Computed values

| compound | symmetry | case | functional | result |
|---|---|---|---|---|
| Si₂Te₂I | P1̄ | Ge at the Si position (GeSi) (next to 1 Si and 3 Te), 1 in every 12 substituted | HSE06+D3(BJ) | calculated width of the largest electronic gap close to EF 1.587 eV; calculated occupied-unoccupied gap 1.587 eV |
| Ga₄CoRu₂Sc(112̄0) slab | R3̄m | film thickness 10.6 Å | HSE06 | calculated bandgap energy 0.00 eV |
| Pd₄Hf₃Mg | P4/mmm | neutral N interstitial (Nᵢ), supercell size: 32 atoms | r2SCAN+rVV10 | mean density of states in a window of roughly ±0.4 eV centred on EF 0.672 states/eV per atom |
| ScMnFe4 | F-43m | - | LDA | enthalpy of formation -0.07 eV/atom |
| Mo₅Ta₄ | Fmmm | - | PBEsol | enthalpy of formation -0.14 eV/atom |
| IrCa₂O₄ | Cmmm | neutral vacancy on the O sublattice (VO) (5-fold site), supercell size: 28 atoms | PBEsol | mean density of states in a window of roughly ±0.4 eV centred on EF 0.475 states/eV per atom |
| Ni₂V₅Ta | P4̄m2 | - | SOGGA | mean density of states in a window of roughly ±0.4 eV centred on EF 1.296 states/eV per atom; ΔE_mix vs. Pm3̄n Ta₃Ni and Pm3̄n V₃Ni 26.27 meV per atom |
| KAs(001) slab | P2₁2₁2₁ | film thickness 17.3 Å | PBEsol | IP 2.04 eV |